Simulation summary

| Compound | Symmetry | Case | Theory | Computed electronic band gap [eV] |
|---|---|---|---|---|
| AlCoFe₂ | P4/mmm, #123 | +4.5% shear strain between [110] and [001] | DFT (LDA) | 0.00 |